First-principles data

Within r2SCAN meta-GGA, an In atom (bonded to 6 O; to 5 O without the defect; 3.70 Å from the defect) at an O vacancy (charge 0; the missing O was bonded to 4 In; nearest metals In at 1.8 Å, In at 2.1 Å, In at 2.2 Å, In at 2.8 Å and In at 3.5 Å) in amorphous In-Ga-Zn-O (In:Ga:Zn = 4:1:1) (remark: not checked against measurements; a learned potential made the glass; includes a lasting rearrangement of the glass; with the core hole its sign may differ) is found to have an initial-state contribution to the In 1s binding energy shift from the average over In atoms in the defect-free film of 0.40 eV and an initial-state chemical shift of the In 1s XPS binding energy from the same atom's defect-free value of 0.11 eV.

Within r2SCAN meta-GGA, an In atom (bonded to 6 O; to 5 O without the defect; 2.86 Å from the defect) at interstitial H (charge -1; as a hydroxyl; nearest metals Ga at 2.3 Å, Ga at 2.5 Å, In at 2.6 Å, Ga at 2.6 Å and In at 2.9 Å) in amorphous indium-gallium oxide (1:1 In:Ga) (remark: not checked against measurements; a learned potential made the glass; metals trap two of the electrons, and in HSE06 such forms are almost never as stable as charge +1; includes a lasting rearrangement of the glass; without the cell's charged background, about 0.2 eV higher per unit of positive charge; with the core hole its sign may differ) is found to have an initial-state contribution to the In 1s binding energy shift from the average over In atoms in the defect-free film of -0.15 eV and an initial-state chemical shift of the In 1s XPS binding energy from the same atom's defect-free value of -0.03 eV.

An In atom (bonded to 6 O; 3.21 Å from the defect) at an O vacancy (charge +2; the missing O was bonded to 2 In and 1 Ga; nearest metals Ga at 1.7 Å, In at 2.1 Å, In at 2.3 Å, In at 3.2 Å and Ga at 3.3 Å) in amorphous In-Ga-Zn oxide (In:Ga:Zn = 3:1:1) was studied in r2SCAN meta-GGA (remark: not checked against measurements; a learned potential made the glass; without the cell's charged background, about 0.2 eV higher per unit of positive charge; with the core hole its sign may differ), where its initial-state contribution to the In 1s binding energy shift from the average over In atoms in the defect-free film equals -0.18 eV and its initial-state chemical shift of the In 1s XPS binding energy from the same atom's defect-free value equals 0.03 eV.

Within r2SCAN meta-GGA, an In atom (with a share of the trapped electrons; neighbours O at 2.12, 2.25, 2.26 and 2.37 Å; nearest metal Ga at 2.51 Å; 3.59 Å from the defect) at interstitial H (charge -1; as a hydroxyl; nearest metals Zn at 2.3 Å, Zn at 2.4 Å, In at 2.6 Å, Ga at 2.6 Å and Ga at 2.7 Å) in amorphous In-Ga-Zn-O (In:Ga:Zn = 2:3:1) (remark: not checked against measurements; a learned potential made the glass; metals trap two of the electrons, and in HSE06 such forms are almost never as stable as charge +1; includes a lasting rearrangement of the glass; without the cell's charged background, about 0.2 eV higher per unit of positive charge; with the core hole its sign may differ) is found to have an initial-state contribution to the In 1s binding energy shift from the average over In atoms in the defect-free film of 0.09 eV and an initial-state chemical shift of the In 1s XPS binding energy from the same atom's defect-free value of 0.39 eV.

Within r2SCAN meta-GGA, an In atom (bonded to 3 O and 1 H; to 4 O without the defect; 1.88 Å from the defect) at an O vacancy holding one H (charge +1; as H on metal; the missing O was bonded to 2 In and 2 Zn; nearest metals Zn at 2.0 Å, In at 2.1 Å, In at 2.4 Å, Zn at 2.5 Å and Zn at 3.5 Å) in amorphous In-Ga-Zn-O (In:Ga:Zn = 2:1:3) (remark: not checked against measurements; a learned potential made the glass; without the cell's charged background, about 0.2 eV higher per unit of positive charge; with the core hole its sign may differ) is found to have an initial-state contribution to the In 1s binding energy shift from the average over In atoms in the defect-free film of 0.81 eV and an initial-state chemical shift of the In 1s XPS binding energy from the same atom's defect-free value of 0.53 eV.

An In atom (bonded to 6 O; 2.46 Å from the defect) at an O vacancy holding two H (charge +2; as one H on metal and a hydroxyl; the missing O was bonded to 2 Ga; nearest metals Ga at 1.8 Å, Ga at 2.0 Å, Ga at 2.7 Å, In at 3.3 Å and In at 3.5 Å) in amorphous indium-gallium oxide (1:2 In:Ga) was studied in r2SCAN meta-GGA (remark: not checked against measurements; a learned potential made the glass; without the cell's charged background, about 0.2 eV higher per unit of positive charge; with the core hole its sign may differ), where its initial-state contribution to the In 1s binding energy shift from the average over In atoms in the defect-free film equals -0.19 eV and its initial-state chemical shift of the In 1s XPS binding energy from the same atom's defect-free value equals 0.04 eV.

An In atom (bonded to 4 O and 1 H; to 5 O without the defect; 1.89 Å from the defect) at an O vacancy with one H 2.6 Å away (charge +1; as H on metal; the missing O was bonded to 1 In and 3 Zn; the metals nearest to the vacant site are Zn at 2.4 Å, Zn at 2.6 Å, Zn at 2.7 Å, In at 2.9 Å and Zn at 3.1 Å) in amorphous indium-zinc oxide (1:5 In:Zn) was studied in r2SCAN meta-GGA (remark: not checked against measurements; a learned potential made the glass; includes a lasting rearrangement of the glass; without the cell's charged background, about 0.2 eV higher per unit of positive charge; with the core hole its sign may differ), where its initial-state contribution to the In 1s binding energy shift from the average over In atoms in the defect-free film equals 0.26 eV and its initial-state chemical shift of the In 1s XPS binding energy from the same atom's defect-free value equals 0.20 eV.

An In atom (bonded to 5 O; 2.67 Å from the defect) at interstitial H (charge -1; as a hydroxyl; nearest metals In at 2.3 Å, Zn at 2.4 Å, In at 2.5 Å, In at 2.7 Å and In at 2.9 Å) in amorphous In-Ga-Zn oxide (In:Ga:Zn = 10:1:1) was studied in r2SCAN meta-GGA (remark: not checked against measurements; a learned potential made the glass; it may ionize in a larger cell; metals trap two of the electrons, and in HSE06 such forms are almost never as stable as charge +1; includes a lasting rearrangement of the glass; without the cell's charged background, about 0.2 eV higher per unit of positive charge; with the core hole its sign may differ), where its initial-state contribution to the In 1s binding energy shift from the average over In atoms in the defect-free film equals 0.18 eV and its initial-state chemical shift of the In 1s XPS binding energy from the same atom's defect-free value equals 0.10 eV.